{"compound": "Fe4Co", "space_group": "C2/m", "method": "r2SCAN", "interband ε2 (3 eV)": 16, "interband ε2 (5 eV)": 6.0}
{"compound": "BaCd2O3", "space_group": "Pmmn", "method": "r2SCAN shifted to the HSE06 gap", "refractive index at 589 nm (along a)": 2.22, "refractive index at 589 nm (along b)": 2.23, "refractive index at 589 nm (along c)": 2.18}